DFT results

| Crystal | Case | Theory | Remark | Mass-weighted displacement ΔQ between the charge states (0/-1) [amu^½ Å] | Largest displacement of an atom between the charge states (0/-1) [Å] |
|---|---|---|---|---|---|
| monoclinic hafnium(IV) oxide | Ir at an interstitial site (Irᵢ), μ_tot(q = 0) = 1 μB, μ_tot(q = -1) = 0 μB, q = -1 in a metastable atomic configuration | r²SCAN | one charge is never the lowest (negative U) | 3.63 | 0.28 |